Calculated properties

compound & case & functional & remark & result \\
\hline
amorphous In-Ga oxide (In:Ga = 1:1) & Ga atom (bonded to 5 O; 3.86 Å from the defect) at interstitial H (charge -1; as H on metal; nearest metals In at 1.8 Å, In at 2.1 Å, Ga at 2.7 Å, In at 3.2 Å and Ga at 3.4 Å) & LAK on r2SCAN geometries & such values missed their lab check; a learned potential made the glass; usually not the lowest form at this charge; includes a lasting rearrangement of the glass & NQCC C_Q for Ga-71 19.0 MHz \\
amorphous InGaO_x (In/Ga = 1/5) & Ga atom (bonded to 4 O at 1.81 to 1.85 Å), pristine, quenched model 8 & LAK on r2SCAN geometries & such values missed their lab check; a learned potential made the glass; the sign means little, as η is near 1 & NQCC C_Q for Ga-71 6.1 MHz \\
amorphous multicomponent oxide with In, Ga and Zn cations in a mole ratio of 1:3:2 & Ga atom (bonded to 4 O at 1.80 to 1.91 Å), pristine, quenched model 8 & LAK on r2SCAN geometries & such values missed their lab check; a learned potential made the glass & NQCC C_Q for Ga-71 21.4 MHz \\
amorphous Ga$_2$O$_3$ & Ga atom (bonded to 4 O; 3.92 Å from the defect) at interstitial H (charge -1; as H on metal; nearest metals Ga at 1.5 Å, Ga at 2.6 Å, Ga at 2.6 Å, Ga at 2.7 Å and Ga at 3.4 Å) & HSE06 on r2SCAN geometries & such values missed their lab check; a learned potential made the glass; usually not the lowest form at this charge & NQCC C_Q for Ga-71 -13.8 MHz \\
amorphous multicomponent oxide with In, Ga and Zn cations in a mole ratio of 1:3:6 & Ga atom (bonded to 4 O at 1.85 to 1.87 Å), pristine, quenched model 8 & LAK on r2SCAN geometries & such values missed their lab check; a learned potential made the glass; the sign means little, as η is near 1 & NQCC C_Q for Ga-71 9.2 MHz \\
amorphous GaZnO_x (Ga/Zn = 5/1) & Ga atom (with a share of the trapped electrons; neighbours O at 1.87, 1.89 and 1.91 Å; nearest metal Ga at 2.42 Å; 1.61 Å from the defect) at an O vacancy holding one H (charge -1; as H on metal; the missing O was bonded to 2 Ga and 1 Zn; nearest metals Ga at 1.6 Å, Ga at 1.6 Å, Zn at 2.3 Å, Ga at 2.9 Å and Ga at 3.1 Å) & LAK on r2SCAN geometries & such values missed their lab check; a learned potential made the glass; metals trap two of the electrons & NQCC C_Q for Ga-71 -24.3 MHz; quadrupole asymmetry parameter η 0.46 \\
amorphous InGaO_x (In/Ga = 3/1) & Ga atom (bonded to 4 O; 3.21 Å from the defect) at interstitial H (charge -1; as a hydroxyl; nearest metals Ga at 2.7 Å, Ga at 2.7 Å, In at 2.8 Å, In at 2.8 Å and Ga at 3.2 Å) & LAK on r2SCAN geometries & such values missed their lab check; a learned potential made the glass; metals trap two of the electrons, and in HSE06 such forms are almost never as stable as charge +1; includes a lasting rearrangement of the glass; the sign means little, as η is near 1 & NQCC C_Q for Ga-71 14.1 MHz \\
amorphous InGaO_x (In/Ga = 1/2) & Ga atom (bonded to 4 O at 1.84 to 1.90 Å) (the lower in coupling of 2 such), pristine, quenched model 4 & r2SCAN with semicore states & such values missed their lab check; a learned potential made the glass & NQCC C_Q for Ga-71 -21.4 MHz \\